Calculations on monoclinic SiTeS (space group C2/m, no. 12) with DFT (r2SCAN) yield a density of 3.12 g/cm³, an energy above competing phases of 29 meV/atom and a cohesive energy of 3.70 eV/atom.
With r²SCAN+rVV10, we obtain for monoclinic NiPSe3 (nickel phosphorus triselenide) (space group C2/m, no. 12) a density of 5.05 g/cm³, an energy above competing phases of -41 meV/atom and a cohesive energy of 3.59 eV/atom.
Calculations on SrLaPt8B2 (space group P6/mmm) with DFT (r2SCAN) yield a density of 15.04 g/cm³, an energy above competing phases of -14 meV/atom, a cohesive energy of 6.10 eV/atom and a states at Fermi level of 0.29 per eV per atom.
With r²SCAN+U, we obtain for Bi2VO5 (space group C2/c) a density of 7.57 g/cm³ and an energy above competing phases of 41 meV/atom.
Calculations on kotoite-type magnesium orthoborate with r²SCAN+rVV10 yield a density of 3.13 g/cm³, an energy above competing phases of -13 meV/atom and a cohesive energy of 6.12 eV/atom. Experiment gives it a density of 3.1 g/cm³ (kotoite, measured specific gravity).
Calculations on alpha-copper(II) pyroarsenate with DFT (r2SCAN) yield a density of 4.67 g/cm³, an energy above competing phases of 2 meV/atom and a cohesive energy of 4.15 eV/atom. When Cu2As2O7 (monoclinic) is measured, the density is 4.67 g/cm³.
Calculations on monoclinic Cu2B2Se3S (space group C2, no. 5) with DFT (r2SCAN) yield a density of 5.37 g/cm³, an energy above competing phases of 43 meV/atom and a cohesive energy of 4.08 eV/atom.
With r²SCAN+rVV10, we obtain for CaNi2Al (space group P63/mmc) a density of 4.32 g/cm³, an energy above competing phases of 55 meV/atom, a cohesive energy of 4.27 eV/atom and a states at Fermi level of 0.58 per eV per atom.
With DFT (r2SCAN), we obtain for orthorhombic Sc12Ni5Bi (space group Immm, no. 71) a density of 4.82 g/cm³, an energy above competing phases of -11 meV/atom, a cohesive energy of 4.49 eV/atom and a states at Fermi level of 0.81 per eV per atom.
Calculations on 3R delafossite YCuO2 with DFT (r2SCAN) yield a density of 5.00 g/cm³, an energy above competing phases of 21 meV/atom and a cohesive energy of 6.02 eV/atom.
With DFT (r2SCAN), we obtain for hexagonal Zr2VMn3 (space group P63/mmc, no. 194) a density of 6.66 g/cm³, an energy above competing phases of 5 meV/atom, a cohesive energy of 4.45 eV/atom and a states at Fermi level of 0.70 per eV per atom.
Calculations on monoclinic Ti4Ta2C5 (space group C2/m, no. 12) with DFT (r2SCAN) yield a density of 8.09 g/cm³, an energy above competing phases of -25 meV/atom, a cohesive energy of 7.57 eV/atom and a states at Fermi level of 0.32 per eV per atom.
With r²SCAN+rVV10, we obtain for tetragonal SiAs4Se8 (space group P-4, no. 81) a density of 4.43 g/cm³, an energy above competing phases of 40 meV/atom and a cohesive energy of 3.16 eV/atom.
Calculations on orthorhombic Sr3TiO5 (space group Pmmn, no. 59) (spin-restricted) with r²SCAN+rVV10 yield a density of 4.97 g/cm³ and a cohesive energy of 6.03 eV/atom.
Calculations on trigonal Ca2YSe3 (space group P-3m1, no. 164) with DFT (r2SCAN) yield a density of 4.47 g/cm³, an energy above competing phases of 11 meV/atom and a states at Fermi level of 0.23 per eV per atom.
With DFT (r2SCAN), we obtain for orthorhombic ScMn2B (space group Cmcm, no. 63) a density of 5.28 g/cm³, an energy above competing phases of 117 meV/atom, a cohesive energy of 4.45 eV/atom and a states at Fermi level of 0.64 per eV per atom.
With DFT (r2SCAN), we obtain for tetragonal SrO2 (strontium peroxide) (space group I4/mmm, no. 139) a density of 4.76 g/cm³ and a cohesive energy of 4.58 eV/atom. Measurements on it find a density of 4.78 g/cm³ (tetragonal, 298 K).
Calculations on orthorhombic Pd5Al3 (space group Pbam, no. 55) with DFT (r2SCAN) yield a density of 8.91 g/cm³, an energy above competing phases of 0 meV/atom, a cohesive energy of 4.76 eV/atom and a states at Fermi level of 0.35 per eV per atom. Experiment gives it a density of 9.073 g/cm³ (X-ray).
Calculations on tetragonal Ti4NiBi2 (space group I4/mcm, no. 140) with DFT (r2SCAN) yield a density of 8.15 g/cm³, an energy above competing phases of -42 meV/atom, a cohesive energy of 4.32 eV/atom and a states at Fermi level of 0.55 per eV per atom.
Calculations on monoclinic Pd4AuBi (space group C2/m, no. 12) with DFT (r2SCAN) yield a density of 13.61 g/cm³, an energy above competing phases of 27 meV/atom, a cohesive energy of 3.86 eV/atom and a states at Fermi level of 0.44 per eV per atom.
Calculations on V2AlC MAX phase (space group P63/mmc) with DFT (r2SCAN) yield a density of 4.95 g/cm³, an energy above competing phases of -43 meV/atom, a cohesive energy of 5.73 eV/atom and a states at Fermi level of 0.59 per eV per atom. In the lab, it shows a density of 4.87 g/cm³ (MAX phase, single crystal, theoretical density from lattice constants).
Calculations on tetragonal CuAl8 (space group I4/mmm, no. 139) with DFT (r2SCAN) yield a density of 3.36 g/cm³, an energy above competing phases of 35 meV/atom, a cohesive energy of 3.66 eV/atom and a states at Fermi level of 0.38 per eV per atom.
Calculations on tetragonal RbZn4P3 (space group P4/mmm, no. 123) with LAK yield a density of 4.29 g/cm³ and an energy above competing phases of -11 meV/atom.
Calculations on tetragonal BaSrMgTeO6 (space group P4/nmm, no. 129) with DFT (r2SCAN) yield a density of 6.06 g/cm³, an energy above competing phases of 4 meV/atom and a cohesive energy of 5.02 eV/atom.